Calculated properties

SG4 predicts that K2InGaH4 (Amm2) has a transverse wave speed c_T in a polycrystalline solid of 1.937 km/s and a Debye temperature Θ_D from the average sound velocity of 237.9 K. PET-OMat-S (machine-learned potential) gives BaSrH3Br (C2/m) a transverse wave speed c_T in a polycrystalline solid of 2.078 km/s and a Debye temperature Θ_D from the average sound velocity of 251.8 K. DFT-PBEsol gives MgZn5Te6 (Pmm2) a transverse wave speed c_T in a polycrystalline solid of 1.978 km/s and a Debye temperature Θ_D from the average sound velocity of 214.9 K. DFT-PBEsol gives SrAlSiP3 (P2_1) a transverse wave speed c_T in a polycrystalline solid of 2.866 km/s and a Debye temperature Θ_D from the average sound velocity of 336.8 K.